Relaxed structures from a DFT study of Ga on As's site at the Ga core of the perfect 60° dislocation in GaAs (F-43m)

They can include metastable forms and reference structures, such as a clean host or a free molecule. Learned potentials proposed many of the starting structures, and made any amorphous part.

The defect in the dipole's cell (As287Ga289, charge +2), relaxed in r2SCAN:
576
Lattice="18.9511 -19.7375 -0.8986 22.6495 19.7375 0.508 0 0 16.0337" pbc="T T T"
As 24.796 -0.432 -0.248
As 23.003 -3.705 -0.005
Ga 18.333 -2.869 -0.017
Ga 25.309 -2.866 -0.004
Ga 23.177 -6.168 0.129
As 16.092 -3.745 0.077
As 30.346 -3.411 0.15
As 20.657 -16.854 0.221
Ga 23.034 -16.021 0.211
As 23.195 -13.554 0.239
Ga 25.558 -12.759 0.248
As 25.609 -10.267 0.222
Ga 20.93 -9.449 0.22
As 20.87 -6.987 0.155
As 27.958 -6.908 0.187
Ga 16.269 -6.185 0.22
Ga 30.298 -5.967 0.246
Ga 16.137 -16.028 0.282
As 16.284 -13.575 0.343
Ga 18.586 -12.735 0.273
As 18.625 -10.28 0.271
Ga 27.955 -9.428 0.257
Ga 14.074 -9.471 0.396
As 14.013 -7.05 0.393
Ga 11.645 -3.011 0.408
Ga 32.908 -2.707 0.437
As 11.14 -0.638 0.378
As 11.789 -10.273 0.531
Ga 9.476 -6.367 0.627
As 7.165 -7.054 0.736
As 40.448 -0.427 0.676
Ga 36.025 0.442 0.688
As 9.472 -3.984 0.752
As 33.664 -0.343 0.804
Ga 5.177 -2.858 0.885
As 36.483 2.875 0.868
Ga 34.447 7.063 0.989
As 5.716 -0.441 1.079
Ga 8.137 0.337 1.069
Ga 1.213 0.447 1.057
As 8.825 2.749 1.139
Ga 32.117 4.044 1.098
As 32.125 6.416 1.113
As 29.872 3.212 1.214
As 11.317 6.013 1.242
Ga 29.817 10.274 1.181
Ga 11.358 3.461 1.262
Ga 13.651 6.938 1.314
Ga 27.56 7.083 1.273
As 13.654 9.465 1.255
As 27.52 9.502 1.277
Ga 15.989 10.317 1.31
As 16.043 12.83 1.292
Ga 25.333 13.592 1.346
Ga 25.455 3.741 1.419
As 18.403 6.163 1.398
As 25.312 6.188 1.365
Ga 20.71 6.989 1.401
As 20.668 9.452 1.37
Ga 22.974 10.284 1.354
As 23.029 12.743 1.379
Ga 18.415 13.584 1.375
As 18.612 16.049 1.433
As 25.51 16.044 1.426
As 14.443 -0.533 1.539
As 16.25 2.844 1.456
As 23.213 2.865 1.509
Ga 18.553 3.696 1.487
Ga 20.995 16.878 1.459
Ga 30.372 0.881 1.572
As 21.359 -0.432 1.74
As 28.299 -0.328 1.719
Ga 16.673 0.396 1.659
Ga 23.621 0.424 1.725
As 19.511 -3.709 2.01
As 26.601 -3.644 2.037
Ga 21.79 -2.874 1.97
As 24.388 -6.969 2.147
Ga 14.928 -2.916 2.061
Ga 28.943 -2.737 2.069
Ga 19.544 -16.018 2.231
Ga 22.045 -12.729 2.242
As 22.095 -10.263 2.226
Ga 24.426 -9.446 2.216
As 17.418 -7.008 2.225
Ga 19.698 -6.166 2.15
Ga 26.715 -6.124 2.166
As 17.211 -16.878 2.276
As 19.715 -13.559 2.271
As 29.117 -10.31 2.28
Ga 17.485 -9.457 2.279
As 31.473 -6.875 2.278
Ga 15.18 -12.729 2.358
As 15.2 -10.294 2.385
Ga 12.872 -6.26 2.414
Ga 33.849 -6.108 2.422
As 12.744 -3.848 2.396
As 34.017 -3.629 2.461
Ga 10.64 -9.515 2.558
As 10.614 -7.118 2.609
Ga 36.455 -2.852 2.556
As 37.005 -0.429 2.714
Ga 39.378 0.424 2.694
Ga 32.534 0.72 2.697
Ga 6.079 -6.218 2.769
Ga 8.464 -3.09 2.797
As 6.165 -3.784 2.868
Ga 35.447 3.786 2.879
As 33.157 3.071 3.023
As 35.539 6.209 2.965
As 9.049 -0.723 3.096
As 2.286 -0.413 3.053
Ga 4.659 0.438 3.081
As 5.211 2.866 3.113
Ga 7.657 3.626 3.137
Ga 30.984 7.135 3.144
Ga 28.752 3.92 3.243
As 7.762 6.118 3.158
Ga 10.14 6.898 3.225
As 30.962 9.531 3.18
Ga 12.484 10.332 3.24
As 12.668 2.714 3.304
As 14.876 6.134 3.342
As 28.708 6.327 3.272
As 17.171 9.471 3.329
Ga 26.393 10.31 3.296
As 26.426 12.746 3.339
Ga 13.147 0.246 3.423
As 26.591 2.923 3.442
Ga 14.987 3.647 3.416
As 21.879 6.166 3.414
Ga 17.2 6.986 3.38
Ga 24.162 7.007 3.372
As 24.112 9.459 3.354
Ga 19.504 10.277 3.368
As 19.565 12.744 3.378
Ga 21.898 13.571 3.388
Ga 24.436 16.893 3.442
As 19.763 2.866 3.517
Ga 22.041 3.709 3.495
As 22.1 16.03 3.454
As 17.891 -0.438 3.71
Ga 20.153 0.417 3.701
Ga 27.084 0.513 3.681
As 24.848 -0.417 3.757
As 23.011 -3.698 4.001
Ga 18.329 -2.872 3.99
Ga 25.32 -2.858 3.996
Ga 23.181 -6.164 4.134
As 16.089 -3.749 4.085
As 20.652 -16.856 4.228
Ga 23.03 -16.022 4.219
As 23.192 -13.555 4.247
As 25.607 -10.27 4.23
Ga 20.929 -9.449 4.227
As 20.873 -6.986 4.162
As 27.954 -6.915 4.193
Ga 16.266 -6.19 4.228
Ga 30.294 -5.982 4.249
As 30.325 -3.429 4.151
Ga 16.119 -16.036 4.286
As 16.276 -13.581 4.349
Ga 25.556 -12.761 4.256
Ga 18.58 -12.739 4.28
As 18.624 -10.282 4.279
Ga 27.952 -9.433 4.264
Ga 14.069 -9.482 4.402
As 14.01 -7.059 4.401
Ga 11.645 -3.011 4.42
Ga 32.856 -2.726 4.449
As 11.14 -0.638 4.389
As 11.785 -10.293 4.537
Ga 9.476 -6.367 4.64
As 40.455 -0.437 4.681
As 33.443 -0.3 4.702
Ga 35.88 0.45 4.695
As 7.166 -7.058 4.758
As 9.472 -3.985 4.764
Ga 5.174 -2.857 4.893
As 36.454 2.868 4.862
Ga 34.446 7.039 4.99
As 5.714 -0.441 5.088
Ga 8.136 0.336 5.078
Ga 1.216 0.445 5.062
As 8.824 2.747 5.147
Ga 32.143 3.956 5.064
As 32.135 6.345 5.109
As 29.904 3.115 5.213
As 11.314 6.008 5.25
Ga 29.819 10.268 5.214
Ga 11.356 3.458 5.27
Ga 13.648 6.931 5.323
Ga 27.558 7.088 5.285
As 13.654 9.452 5.264
As 27.518 9.505 5.292
Ga 15.999 10.275 5.333
As 16.065 12.758 5.324
Ga 25.445 3.743 5.441
As 18.399 6.167 5.404
As 25.311 6.19 5.378
Ga 20.707 6.99 5.411
As 20.663 9.454 5.378
Ga 22.97 10.285 5.363
As 23.024 12.744 5.388
Ga 18.423 13.56 5.39
Ga 25.33 13.59 5.358
As 25.505 16.043 5.436
As 14.443 -0.536 5.548
As 16.25 2.842 5.464
As 23.206 2.864 5.518
Ga 18.552 3.698 5.494
As 18.629 16.023 5.452
Ga 21.003 16.865 5.47
As 21.357 -0.434 5.739
Ga 16.674 0.395 5.669
Ga 23.619 0.422 5.712
As 28.266 -0.36 5.756
As 19.508 -3.712 6.016
As 26.595 -3.655 6.044
Ga 21.787 -2.876 5.972
Ga 14.927 -2.92 6.07
Ga 28.943 -2.773 6.089
Ga 30.251 0.898 6.106
Ga 19.534 -16.022 6.236
As 22.091 -10.266 6.235
Ga 24.422 -9.451 6.224
As 17.416 -7.012 6.233
As 24.383 -6.974 6.155
Ga 19.696 -6.168 6.157
Ga 26.711 -6.134 6.172
As 17.197 -16.882 6.28
As 19.709 -13.563 6.279
Ga 22.04 -12.733 6.25
As 29.116 -10.315 6.287
Ga 17.482 -9.461 6.287
As 31.47 -6.885 6.284
Ga 15.179 -12.735 6.366
As 15.197 -10.299 6.393
Ga 12.87 -6.269 6.422
Ga 33.85 -6.131 6.417
As 12.744 -3.856 6.405
As 34.023 -3.656 6.434
Ga 10.639 -9.533 6.565
As 10.612 -7.132 6.618
Ga 36.454 -2.861 6.556
As 36.977 -0.43 6.675
Ga 39.358 0.421 6.676
Ga 6.074 -6.21 6.778
Ga 8.462 -3.089 6.806
Ga 32.566 0.705 6.787
As 6.162 -3.779 6.876
Ga 35.465 3.778 6.892
As 33.179 3.051 7.038
As 35.538 6.201 6.974
As 9.049 -0.724 7.105
As 2.28 -0.411 7.064
Ga 4.655 0.439 7.09
As 5.209 2.865 7.12
Ga 7.655 3.625 7.145
Ga 28.764 3.908 7.225
As 7.761 6.115 7.166
Ga 10.139 6.894 7.233
Ga 31.014 7.059 7.157
As 30.975 9.474 7.194
Ga 12.483 10.324 7.246
As 12.666 2.711 7.313
As 28.714 6.311 7.272
Ga 26.391 10.304 7.311
As 26.424 12.741 7.349
Ga 13.146 0.244 7.431
As 26.598 2.91 7.45
Ga 14.986 3.644 7.425
As 14.876 6.129 7.352
As 21.878 6.164 7.423
Ga 17.202 6.975 7.397
Ga 24.159 7.007 7.383
As 17.175 9.454 7.354
As 24.108 9.458 7.364
Ga 19.504 10.272 7.383
As 19.567 12.739 7.399
Ga 21.897 13.569 7.402
As 19.762 2.865 7.526
Ga 22.04 3.705 7.508
As 22.098 16.028 7.472
Ga 24.433 16.895 7.453
As 17.897 -0.439 7.719
Ga 20.161 0.416 7.71
Ga 27.011 0.485 7.697
As 24.793 -0.439 7.763
As 22.996 -3.709 8.007
Ga 18.33 -2.874 7.999
Ga 25.302 -2.875 7.999
Ga 23.173 -6.173 8.141
As 16.09 -3.752 8.094
As 20.645 -16.857 8.234
Ga 23.026 -16.024 8.225
As 25.604 -10.274 8.238
Ga 20.925 -9.454 8.236
As 20.866 -6.992 8.17
As 27.949 -6.922 8.2
Ga 16.263 -6.195 8.236
As 30.327 -3.439 8.162
Ga 16.123 -16.037 8.302
As 23.19 -13.557 8.254
Ga 25.554 -12.764 8.263
Ga 18.579 -12.742 8.29
As 18.62 -10.286 8.288
Ga 27.95 -9.44 8.271
Ga 30.289 -5.992 8.254
As 16.274 -13.584 8.359
Ga 14.065 -9.494 8.412
As 14.007 -7.068 8.41
Ga 11.644 -3.015 8.426
Ga 32.89 -2.799 8.427
As 11.139 -0.642 8.397
As 11.78 -10.311 8.548
Ga 9.474 -6.372 8.646
As 33.592 -0.403 8.661
As 40.422 -0.426 8.685
Ga 35.975 0.433 8.716
As 7.164 -7.062 8.756
As 9.47 -3.989 8.771
Ga 5.175 -2.853 8.901
As 36.462 2.863 8.88
Ga 34.442 7.018 9.004
As 5.717 -0.439 9.095
Ga 8.137 0.337 9.085
Ga 1.195 0.445 9.067
Ga 32.168 3.843 9.12
As 32.152 6.261 9.147
As 8.825 2.748 9.155
As 29.885 3.111 9.229
Ga 29.818 10.264 9.204
Ga 11.357 3.457 9.278
As 11.314 6.007 9.258
Ga 13.649 6.929 9.332
Ga 27.568 7.057 9.3
As 13.654 9.451 9.273
As 27.523 9.483 9.299
Ga 15.996 10.282 9.348
As 16.056 12.773 9.341
As 18.399 6.161 9.418
As 25.312 6.184 9.386
Ga 20.707 6.987 9.42
As 20.664 9.45 9.389
Ga 22.969 10.283 9.372
As 23.027 12.742 9.397
Ga 18.417 13.571 9.404
Ga 25.329 13.594 9.363
As 25.508 16.046 9.443
As 16.249 2.841 9.473
As 23.213 2.86 9.529
Ga 18.552 3.693 9.505
Ga 25.455 3.738 9.451
As 18.611 16.038 9.47
Ga 20.99 16.874 9.481
As 14.443 -0.537 9.556
Ga 16.674 0.393 9.675
Ga 23.623 0.419 9.743
As 21.36 -0.435 9.757
As 28.199 -0.393 9.754
Ga 30.216 0.824 9.903
As 19.508 -3.714 10.026
As 26.565 -3.674 10.046
Ga 21.787 -2.879 9.985
Ga 14.926 -2.921 10.078
Ga 28.898 -2.793 10.073
Ga 19.538 -16.022 10.246
As 22.089 -10.269 10.243
Ga 24.419 -9.457 10.232
As 17.412 -7.018 10.242
As 24.374 -6.983 10.162
Ga 19.693 -6.172 10.166
Ga 26.699 -6.149 10.177
As 17.204 -16.879 10.295
As 19.711 -13.563 10.288
Ga 22.041 -12.735 10.259
As 29.114 -10.316 10.296
Ga 17.475 -9.469 10.296
As 31.462 -6.885 10.293
Ga 15.167 -12.758 10.379
As 15.189 -10.316 10.402
Ga 12.869 -6.269 10.429
Ga 33.835 -6.118 10.439
As 12.744 -3.856 10.412
As 33.995 -3.621 10.48
Ga 10.638 -9.532 10.571
As 10.612 -7.132 10.624
Ga 36.445 -2.829 10.58
Ga 32.475 0.431 10.635
Ga 39.349 0.423 10.704
Ga 6.075 -6.21 10.779
Ga 8.463 -3.089 10.813
As 36.966 -0.402 10.752
As 6.163 -3.778 10.882
Ga 35.436 3.723 10.922
As 35.518 6.162 10.988
As 9.049 -0.723 11.112
As 2.281 -0.41 11.062
Ga 4.655 0.44 11.093
As 33.174 2.849 11.129
As 5.208 2.866 11.127
Ga 31.003 7.082 11.143
Ga 7.655 3.625 11.152
As 7.76 6.115 11.174
Ga 10.139 6.894 11.241
As 30.968 9.489 11.184
As 12.667 2.712 11.321
Ga 28.785 3.86 11.291
As 28.724 6.278 11.29
Ga 12.482 10.321 11.254
Ga 26.389 10.31 11.306
Ga 13.148 0.245 11.439
Ga 14.986 3.645 11.434
As 14.876 6.132 11.361
As 21.877 6.163 11.431
Ga 17.201 6.979 11.407
Ga 24.159 7.005 11.39
As 17.174 9.46 11.365
As 24.11 9.457 11.37
Ga 19.505 10.273 11.39
As 19.57 12.74 11.403
As 26.424 12.746 11.352
Ga 21.9 13.571 11.407
As 19.762 2.863 11.535
As 26.6 2.906 11.468
Ga 22.041 3.705 11.515
As 22.102 16.03 11.472
Ga 24.436 16.895 11.458
As 17.891 -0.44 11.726
Ga 20.153 0.415 11.719
As 24.829 -0.43 11.792
Ga 27.06 0.494 11.751
As 23.004 -3.704 12.02
Ga 18.329 -2.874 12.008
Ga 25.313 -2.869 12.02
As 16.089 -3.751 12.102
As 20.654 -16.855 12.242
Ga 23.03 -16.024 12.235
As 25.601 -10.276 12.248
Ga 20.93 -9.448 12.244
As 20.87 -6.987 12.179
As 27.933 -6.929 12.209
Ga 16.264 -6.194 12.244
Ga 23.177 -6.169 12.152
As 30.234 -3.463 12.151
Ga 16.147 -16.011 12.315
As 23.192 -13.557 12.263
Ga 25.555 -12.765 12.273
Ga 18.589 -12.73 12.298
As 18.625 -10.277 12.296
Ga 27.946 -9.444 12.281
Ga 30.269 -6.012 12.261
Ga 32.664 -2.629 12.309
As 16.287 -13.565 12.372
Ga 14.066 -9.489 12.419
As 14.008 -7.065 12.417
Ga 11.645 -3.013 12.433
As 11.14 -0.64 12.404
As 11.781 -10.305 12.553
Ga 9.475 -6.368 12.652
As 40.456 -0.43 12.685
As 7.164 -7.054 12.759
As 9.472 -3.985 12.777
Ga 35.865 0.516 12.767
Ga 5.174 -2.854 12.908
Ga 33.46 -0.101 12.888
As 36.501 2.9 12.912
Ga 34.44 7.024 13.011
As 5.712 -0.438 13.102
Ga 8.134 0.338 13.093
Ga 1.216 0.446 13.071
Ga 32.138 3.903 13.107
As 32.136 6.306 13.118
As 8.824 2.749 13.163
Ga 29.816 10.274 13.203
As 29.918 3.036 13.281
Ga 11.357 3.459 13.287
As 11.315 6.011 13.268
Ga 13.649 6.933 13.341
Ga 27.557 7.086 13.285
As 13.653 9.458 13.282
As 27.518 9.504 13.294
As 16.061 12.791 13.345
As 18.401 6.163 13.426
As 25.312 6.184 13.39
Ga 20.709 6.988 13.429
As 20.667 9.452 13.396
Ga 15.994 10.289 13.359
Ga 22.972 10.285 13.379
As 23.027 12.744 13.405
Ga 18.427 13.575 13.406
Ga 25.331 13.593 13.371
As 16.25 2.843 13.481
As 23.209 2.863 13.535
Ga 18.553 3.695 13.513
Ga 25.452 3.735 13.468
As 18.629 16.037 13.465
As 25.507 16.046 13.451
Ga 21.005 16.873 13.485
As 14.444 -0.534 13.564
Ga 16.675 0.395 13.685
Ga 23.61 0.421 13.744
As 21.351 -0.436 13.761
As 28.306 -0.355 13.797
As 19.509 -3.71 14.035
Ga 21.789 -2.877 13.994
As 26.587 -3.657 14.069
Ga 14.928 -2.918 14.086
Ga 28.926 -2.766 14.129
Ga 24.423 -9.45 14.242
As 24.381 -6.974 14.174
Ga 19.697 -6.166 14.175
Ga 26.707 -6.135 14.195
As 17.224 -16.871 14.301
Ga 19.551 -16.016 14.256
As 19.717 -13.558 14.296
Ga 22.045 -12.73 14.268
As 22.093 -10.264 14.252
As 29.119 -10.304 14.305
Ga 17.485 -9.455 14.305
As 17.417 -7.008 14.25
As 31.468 -6.852 14.298
Ga 15.184 -12.724 14.389
As 15.2 -10.29 14.412
Ga 12.871 -6.264 14.437
Ga 33.83 -6.023 14.394
As 12.745 -3.851 14.42
As 33.983 -3.449 14.38
Ga 30.262 0.882 14.414
Ga 10.639 -9.523 14.577
As 10.614 -7.123 14.63
Ga 36.469 -2.802 14.557
As 37.049 -0.396 14.69
Ga 39.404 0.432 14.7
Ga 6.076 -6.21 14.787
Ga 8.464 -3.088 14.82
As 6.164 -3.778 14.889
Ga 35.468 3.799 14.928
Ga 32.612 0.778 15.014
As 35.541 6.221 15.003
As 9.049 -0.722 15.12
As 2.28 -0.409 15.077
Ga 4.656 0.438 15.106
As 5.211 2.866 15.137
As 33.165 3.138 15.129
Ga 30.994 7.104 15.137
Ga 7.657 3.627 15.162
Ga 28.767 3.942 15.236
As 7.763 6.119 15.184
As 30.967 9.509 15.185
As 12.667 2.714 15.329
As 28.703 6.34 15.276
Ga 10.143 6.901 15.251
Ga 12.489 10.341 15.263
Ga 26.393 10.308 15.317
Ga 13.147 0.246 15.447
Ga 14.987 3.646 15.442
As 14.876 6.134 15.369
As 21.881 6.164 15.439
Ga 17.202 6.98 15.414
Ga 24.162 7.008 15.395
As 17.176 9.463 15.369
As 24.112 9.459 15.377
Ga 19.508 10.277 15.397
As 19.57 12.744 15.412
As 26.427 12.744 15.361
Ga 21.9 13.572 15.417
As 19.763 2.865 15.543
As 26.612 2.905 15.466
Ga 22.041 3.706 15.524
As 22.102 16.032 15.485
Ga 24.437 16.896 15.469
As 17.895 -0.436 15.736
Ga 20.159 0.417 15.729
Ga 27.025 0.465 15.731
